Simulation summary

Mn on Y's site in Y2MoO6 (C2/c) was studied in the study of a defect in HSE06 (with r2SCAN's lattice and size correction), where its defect's donor level by HSE06, below the conduction-band bottom equals 2.51 eV and its defect's deepest level by HSE06, from the nearer band edge equals 1.16 eV.
Sb on Mg's site in Mg2CdSe3 (Cc) was studied in the study of a defect in HSE06 (with r2SCAN+rVV10's lattice and size correction), where its defect's donor level by HSE06, below the conduction-band bottom equals 0.68 eV, its defect's acceptor level by HSE06, above the valence-band top equals 2.76 eV and its defect's deepest level by HSE06, from the nearer band edge equals 0.68 eV.
Aluminum in an interstitial position (Alᵢ) in BeZnGe₂As₄ (#121) was studied in a hydrogen-like model (on r2SCAN's band mass) (remark: a hydrogen-like estimate), where its defect's donor level by HSE06, below the conduction-band bottom equals 0.01 eV and its defect's deepest level by HSE06, from the nearer band edge equals 0.10 eV.
Within the study of a defect in HSE06 (with r2SCAN+rVV10's lattice and size correction), chlorine in an interstitial position (Clᵢ) in AgCuInGaTe₄ (#82) is found to have a defect's donor level by HSE06, below the conduction-band bottom of 0.77 eV, a defect's acceptor level by HSE06, above the valence-band top of 0.46 eV and a defect's deepest level by HSE06, from the nearer band edge of 0.46 eV.
Interstitial H in MgSnAsP (I212121) was studied in the study of a defect in HSE06 (with r2SCAN+rVV10's lattice and size correction), where its defect's donor level by HSE06, below the conduction-band bottom equals 0.39 eV, its defect's acceptor level by HSE06, above the valence-band top equals 1.34 eV, its defect's deepest level by HSE06, from the nearer band edge equals 0.39 eV and its formation energy of interstitial H⁺ at the valence-band top, from H2 gas, by HSE06 equals 0.41 eV.
Within the study of a defect in HSE06 (with r2SCAN's lattice and size correction), lanthanum incorporated on the cerium sublattice (LaCe) in ceria (ceric oxide) (#225) is found to have a defect's donor level by HSE06, below the conduction-band bottom of 2.56 eV, a defect's acceptor level by HSE06, above the valence-band top of 0.95 eV and a defect's deepest level by HSE06, from the nearer band edge of 0.95 eV.
Aluminum incorporated on the silicon sublattice (AlSi) in GeSiS₄ (#82) was studied in the study of a defect in HSE06 (with r2SCAN's lattice and size correction), where its defect's donor level by HSE06, below the conduction-band bottom equals 2.79 eV, its defect's acceptor level by HSE06, above the valence-band top equals 0.88 eV and its defect's deepest level by HSE06, from the nearer band edge equals 0.88 eV.
Within a hydrogen-like model (on r2SCAN+rVV10's band mass), hydrogen in an interstitial position (Hᵢ) in PtSiSb (#61) (remark: a hydrogen-like estimate) is found to have a defect's donor level by HSE06, below the conduction-band bottom of 0.01 eV and a defect's deepest level by HSE06, from the nearer band edge of 0.01 eV.